Within G₀W₀@r2SCAN, Na4OBr2 in I4/mmm (gap: G0W0) is found to have a computed smallest direct gap from G₀W₀, neglecting the electron–hole interaction of 4.59 eV.
Pr17Dy6SbO36 in P1 (gap: G0W0) was studied in G₀W₀@r2SCAN (remark: may be a smaller cell's indirect gap; 4f levels left out), where its computed smallest direct gap from G₀W₀, neglecting the electron–hole interaction equals 5.03 eV.